First-principles data

We ran rev-vdW-DF2 on NH₂ on the hfac-covered Ir(111) surface (1.9 hfac nm⁻²) (1.61 nm² cell, hfac: hexafluoroacetylacetonate) (remark: the layer rearranges into a higher form than its reference, and a lower one may exist) and found that its shortest N–Ir bond length between adsorbate and surface is 2.09 Å and its r(N–H) within the adsorbate is 1.03 Å.